{"compound": "interfacial diffusion of Co along the Ti-terminated Rh(111)–TiN(111) coincidence boundary", "system": "16:13 coincidence cell, rotation angle 13.9°, TiN strained by -0.4% and -0.4%", "method": "RPBE", "remark": "the same calculation in r2SCAN missed its lab check; an idealized interface", "Co–V pair migration energy along [1̄01] (Rh sites) [eV]": 1.59, "Co–V pair migration energy along [12̄1] (Rh sites) [eV]": 1.59}